FeCo3Ga2 in P4/mmm by PBEsol+SOC => calculated band gap 0.00 eV
Ga2AlP3 in I-4m2 by HSE06 => calculated band gap 2.26 eV